chlorine-terminated silicon (100) in the 2×1 reconstruction (one Cl at each end of every dimer), recoil ejection of Si from the surface, out-of-plane outward kick to Si, surface bonds 4 Si-Si, 3.15 Å below the highest atom, 1.18 nm² cell, T 0 K / r2SCAN molecular dynamics (remark: this method missed its lab check on differences between elements' cohesive energies; it passes close to another atom; from the kinematics of one elastic head-on hit from behind, so not a sputtering threshold) / lowest helium ion kinetic energy that can impart the threshold recoil 30.0 eV / lowest neon ion kinetic energy that can impart the threshold recoil 13.5 eV / lowest argon ion kinetic energy that can impart the threshold recoil 13.5 eV / lowest krypton ion kinetic energy that can impart the threshold recoil 17.4 eV / lowest xenon ion kinetic energy that can impart the threshold recoil 22.5 eV / min. e-beam energy for threshold recoil 147 keV
HCl-modified (3.4 nm⁻²) reconstructed a-Si3N4 surface with NH2 and NH, recoil ejection of Cl from the surface, kick along the outward normal to the Cl atom, which has no covalent bonds to the surface and lies 1.36 Å below the highest atom, 1.16 nm² cell at 0 K / r2SCAN molecular dynamics (remark: not checked against measurements; it's an ion on the surface but leaves neutral, so this includes moving an electron; a learned potential made the glass; from the kinematics of one elastic head-on hit from behind, so not a sputtering threshold) / lowest helium ion kinetic energy that can impart the threshold recoil 14.9 eV / lowest neon ion kinetic energy that can impart the threshold recoil 5.89 eV / lowest argon ion kinetic energy that can impart the threshold recoil 5.46 eV / lowest krypton ion kinetic energy that can impart the threshold recoil 6.51 eV / lowest xenon ion kinetic energy that can impart the threshold recoil 8.13 eV / min. e-beam energy for threshold recoil 81.4 keV
fluorinated α-phase Al2O3(0001), 15.3 bridging fluorine atoms per square nanometre, recoil ejection of Al from the surface, T = 0 K, cell area A = 1.37 nm², outward recoil ⊥ surface, Al bound to 6 substrate O atoms, height −2.89 Å relative to the topmost atom / r2SCAN molecular dynamics (remark: not checked against measurements; it probably has to squeeze past another atom; from the kinematics of one elastic head-on hit from behind, so not a sputtering threshold) / lowest helium ion kinetic energy that can impart the threshold recoil 36.7 eV / lowest neon ion kinetic energy that can impart the threshold recoil 16.9 eV / lowest argon ion kinetic energy that can impart the threshold recoil 17.2 eV / lowest krypton ion kinetic energy that can impart the threshold recoil 22.4 eV / lowest xenon ion kinetic energy that can impart the threshold recoil 29.2 eV / min. e-beam energy for threshold recoil 174 keV